DFT results

Compound, Symmetry, System, Method, Remark, Principal ¹⁷⁷Hf hyperfine value (smallest in size) [MHz], Principal ¹⁷⁷Hf hyperfine value (middle in size) [MHz], Principal ¹⁷⁷Hf hyperfine value (largest in size) [MHz]
monoclinic HfO2, P21/c, "N_O-Al_Hf, charge +1, spin 1/2, on the O site with 3 Hf at a mean 2.08 Å, about C1 symmetry, nucleus: Hf with 6 O at 2.06 to 2.24 Å and 1 N at 2.14 Å, 2.14 Å from the atom with the most spin", DFT-HSE06, this charge is never the stable one; the isotropic part lacks core polarization, -12.1, -12.6, -14.4
HfZrO4, Pc, "V_Hf center, polar orthorhombic phase, Hf and Zr in alternate (001) planes, charge -3, spin 1/2, about C1 symmetry, nucleus: Hf with 7 O at 2.04 to 2.26 Å, 3.21 Å from the atom with the most spin", DFT-HSE06, this charge is never the stable one; the isotropic part lacks core polarization, -2.67, -2.76, -3.09